At the DFT (r2SCAN) level, lanthanum at the indium position in ordered In0.125Al0.875N [Cm, #8] (alloy with ordered site occupancies) shows a unpaired electrons (charge +1) of 1 and a unpaired electrons (charge 0) of 0.0.

According to DFT (r2SCAN), tungsten in an interstitial position in tetragonal perovskite O3PbTi (remark: the spin is unsure; a lower state may be missing) has a unpaired electrons (charge +2) of 0.0 and a unpaired electrons (charge 0) of 2.

According to r²SCAN+rVV10, bromine at the selenium position in 2H-MoSe2 (remark: the spin is unsure) has a unpaired electrons (charge +1) of 0.0, a unpaired electrons (charge 0) of 1, a unpaired electrons (charge -1) of 2, a local moment on the Br atom (charge 0, in its PAW sphere) of 0.04 μB and a local moment on the Br atom (charge -1, in its PAW sphere) of 0.07 μB.

According to r²SCAN+rVV10, Sn on S's site in 2H-MoS2 [P63/mmc] (remark: the spin is unsure) has a unpaired electrons (charge +1) of 1, a unpaired electrons (charge 0) of 2, a unpaired electrons (charge -1) of 1, a unpaired electrons (charge -2) of 0.0, a local moment on the Sn atom (charge +1, in its PAW sphere) of 0.11 μB and a local moment on the Sn atom (charge 0, in its PAW sphere) of 0.18 μB.

According to DFT (r2SCAN), chlorine in an interstitial position in rhombohedral BaO3Ti (remark: a lower state may be missing; the guest may have taken a host atom's site; the spin is unsure) has a unpaired electrons (charge +1) of 0.0 and a unpaired electrons (charge -1) of 0.0.

At the DFT (r2SCAN) level, gallium at the carbon position in 4H-CSi (at the 2b Wyckoff position with 4 Si nearest neighbours, average distance 1.88 Å) (remark: the spin is unsure) shows a unpaired electrons (charge +3) of 2, a unpaired electrons (charge 0) of 1, a unpaired electrons (charge -1) of 0.0, a local moment on the Ga atom (charge +3, in its PAW sphere) of 0.45 μB and a local moment on the Ga atom (charge 0, in its PAW sphere) of 0.23 μB.

According to DFT (r2SCAN), cadmium at the zirconium position in baddeleyite (O2Zr) has a unpaired electrons (charge 0) of 0.0, a unpaired electrons (charge -1) of 1 and a unpaired electrons (charge -2) of 0.0.

According to DFT (r2SCAN), silver at the silicon position in sinoite (N2OSi2) (remark: the spin is unsure) has a unpaired electrons (charge +1) of 2, a unpaired electrons (charge 0) of 1, a unpaired electrons (charge -1) of 0.0, a unpaired electrons (charge -2) of 1, a unpaired electrons (charge -3) of 0.0 and a local moment on the Ag atom (charge +1, in its PAW sphere) of 0.26 μB.

According to r²SCAN+rVV10, phosphorus at the tellurium position in 2H-MoTe2 [P63/mmc, #194] has a unpaired electrons (charge 0) of 1, a unpaired electrons (charge -1) of 0.0 and a local moment on the P atom (charge 0, in its PAW sphere) of 0.12 μB.

According to DFT (r2SCAN), silicon in an interstitial position in zinc-blende AlAs (remark: the spin is unsure; a lower state may be missing) has a unpaired electrons (charge +2) of 0.0, a unpaired electrons (charge +1) of 1, a unpaired electrons (charge 0) of 0.0, a unpaired electrons (charge -1) of 1, a local moment on the Si atom (charge +1, in its PAW sphere) of 0.16 μB and a local moment on the Si atom (charge -1, in its PAW sphere) of 0.17 μB.

According to DFT (r2SCAN), Mg on Al's site in zinc-blende AlP [F-43m] has a unpaired electrons (charge 0) of 1 and a unpaired electrons (charge -1) of 0.0.

According to DFT (r2SCAN), ruthenium in an interstitial position in anatase (O2Ti) (remark: the spin is unsure; a lower state may be missing) has a unpaired electrons (charge +6) of 2, a unpaired electrons (charge +3) of 1, a unpaired electrons (charge +2) of 0.0, a unpaired electrons (charge 0) of 0.0, a local moment on the Ru atom (charge +6, in its PAW sphere) of 1.34 μB and a local moment on the Ru atom (charge +3, in its PAW sphere) of 0.83 μB.